Calculated properties

crystal; symmetry; functional; result; experiment
hexagonal CoZn15; P-6m2; r²SCAN; density of states at the Fermi level 0.22 per eV per atom; -
tetragonal BaSr2Au2; P4/mbm; r²SCAN; "mean atoms-in-molecules (AIM) basin volume for Ba 38.7 Å³; mean atoms-in-molecules (AIM) basin volume for Sr 23.2 Å³; mean atoms-in-molecules (AIM) basin volume for Au 41.5 Å³"; -
monoclinic Tl3La2DySe6; C2/m; r2SCAN+rVV10 shifted to the HSE06 gap; "RI at 589 nm (along b) 2.91; refractive index na at 589 nm 2.91; refractive index along c* at a wavelength of 589 nm 2.96"; -
LaPdSi3; P2/m; r²SCAN; "Pd quadrupolar coupling constant CQ (absolute value) 77.3 MHz; frequency of the uppermost Pd NQR line 22.8 MHz"; -
monoclinic Li3TbDy2Se6; C2/m; r²SCAN; "density of states effective mass for electrons 1.1 mₑ; effective conduction band density of states (300 K) 3.1e+19 cm⁻³; energy distance from the lowest conduction band to the next 0.56 eV; effective mass (holes) 0.76 mₑ; hole DOS mass mdh 2.1 mₑ; effective density of states for holes at room temperature 7.7e+19 cm⁻³"; -
monoclinic AgBiCuF6; C2/c; r2SCAN+U; "occupation n_4d per Ag atom 9.9; occupied Ag 4d band center relative to the valence band maximum -0.82 eV; occupation n_6s per Bi atom 1.9; occupied Bi 6s band center relative to the valence band maximum -8.59 eV; occupation n_6p per Bi atom 0.9; occupied Bi 6p band center relative to the valence band maximum -5.23 eV"; -
monoclinic LiSr2CeTe4; P2/m; r2SCAN+rVV10; "occupation n_5d per Ce atom 1.8; occupation n_4f per Ce atom 1.2; occupied Ce 4f band center relative to the valence band maximum -0.16 eV; occupation n_5s per Te atom 1.8; occupied Te 5s band center relative to the valence band maximum -10.41 eV; occupation n_5p per Te atom 5.1"; -
TiRhIrGe; I-4m2; r²SCAN; ρλ product along the least favorable axis 71.8 ×10⁻¹⁶ Ω m²; -
trigonal CsYMnI6; P312; r2SCAN+U+rVV10; mean atomic volume 47.7 Å³/atom; -
monoclinic Sn6As2Se3S; C2/m; HSE06; calculated Eg^SOC 0.00 eV; -
monoclinic CsRb2BiBr6; P21/c; r2SCAN+rVV10; "E_hull 38 meV atom⁻¹; atomisation energy per atom 2.94 eV/atom; density 4.13 g/cm³; ΔHf (incl. SOC) -1.515 eV/atom"; -
monoclinic Hg2RuF6; C2/m; r2SCAN+rVV10; "shortest Ru–F bond length 1.88 Å; dNN(Hg–Hg) 2.73 Å"; -
orthorhombic RhSbSe; Pca21; r²SCAN; "occupation n_4p per Se atom 4.4; occupied Se 4p band center relative to the valence band maximum -3.46 eV"; -
orthorhombic La4O4S3; Amm2; r²SCAN; "elastic modulus c44 45.6 GPa; elastic modulus c55 17.4 GPa; elastic modulus c66 49.2 GPa"; -
cubic MgPd6Pt; Fm-3m; r²SCAN; "colour parameter L* 87; CIE a* 1; CIELAB b* (+ yellow, − blue) 7; colour coordinate C* (CIELAB) 7"; -
C3H9N9O; P21; r2SCAN+SOC; "magnitude of the valence-band spin splitting 0.00 meV; spin splitting of the conduction band 0.00 meV"; -
tetragonal YPd4As2; P42/mnm; r²SCAN; enthalpy of formation -0.77 eV/atom; -
trigonal IrSn4; P3121; r²SCAN; ρλ product along the least favorable axis 84.0 ×10⁻¹⁶ Ω m²; -
Ti2WZn; P4/mmm; r²SCAN; density of states at the Fermi level 0.97 per eV per atom; -
monoclinic LiHCl2; Cm; r2SCAN+rVV10; "me* at 2° from c 0.32 mₑ; me* along b 0.67 mₑ; effective electron mass at 2° to the a* axis 0.70 mₑ"; -
monoclinic Ca8In2Ge; C2/m; r²SCAN; "ωp 1.88 eV; root mean square (RMS) electron velocity on the Fermi surface 3.38 ×10⁵ m/s; product of resistivity and mean free path 50.0 ×10⁻¹⁶ Ω m²; lowest free-carrier plasma energy 1.71 eV; maximum Drude plasma frequency 1.99 eV; electrical resistivity times electron mean free path (ρ·λ) for transport along the best axis 44.3 ×10⁻¹⁶ Ω m²"; -
triclinic CaCoP2O7; P-1; r2SCAN+U; "hole band mass in a direction inclined at 10° to [100] 5.9 mₑ; m*h (14° off [01−1]) 14 mₑ"; -
cubic La3Pd4Al4; I-43m; r²SCAN; "shortest Pd–Al bond length 2.46 Å; shortest La–Pd bond length 3.21 Å"; -
triclinic Ge7Si9; P1; r2SCAN+SOC; "VB split-off energy 0.16 eV; magnitude of the valence-band spin splitting 0.00 meV; spin splitting of the conduction band 0.00 meV"; -
cubic SrFe4Sb12; Im-3; r²SCAN; DOS at EF with SOC 0.28 per eV per atom; -
orthorhombic Zr4Al11Si; Pmmm; r²SCAN; "main component Vzz of the EFG tensor at Si 3.82 ×10²¹ V/m²; electric field gradient asymmetry η at the silicon nucleus 0.04"; -
tetragonal NiRu2Pt2; I4/mmm; r²SCAN; "occupation n_3d per Ni atom 8.7; nickel 3d band centre (filled states only, Fermi level at zero) -2.07 eV; occupation n_4d per Ru atom 7.1; ruthenium 4d band centre (filled states only, Fermi level at zero) -3.21 eV; occupation n_5d per Pt atom 8.9; platinum 5d band centre (filled states only, Fermi level at zero) -3.85 eV"; -
orthorhombic Ti5P3; Pnma; r²SCAN; "occupation n_3d per Ti atom 3.1; titanium 3d band centre (filled states only, Fermi level at zero) -2.10 eV; occupation n_3p per P atom 3.9; phosphorus 3p band centre (filled states only, Fermi level at zero) -4.39 eV"; -
orthorhombic SnB4S7; Pmn21; r2SCAN shifted to the HSE06 gap; "refractive index na at 589 nm 2.88; RI at 589 nm (along b) 2.81; n (E ∥ c, λ = 589 nm) 2.74"; -
Pr2CBr; P63/mmc; r²SCAN; "Pr 5d projected DOS at the Fermi level (states/eV per Pr atom) 0.73; C 2p projected DOS at the Fermi level (states/eV per C atom) 0.055; Br 4p projected DOS at the Fermi level (states/eV per Br atom) 0.025"; -
tetragonal manganese(II) fluoride; P42/nmc; HSE06; highest Mn on-site moment magnitude within atom-centered spheres 4.32 Bohr magnetons; MnF2 (rutile, P42/mnm): ordered moment = 5 μB (for Mn)
tetragonal YbB2C; P42/mbc; r²SCAN; "elastic modulus c11 457 GPa; elastic modulus c12 109 GPa; elastic modulus c13 43.6 GPa; elastic modulus c33 254 GPa; elastic modulus c44 110 GPa; elastic modulus c66 167 GPa"; -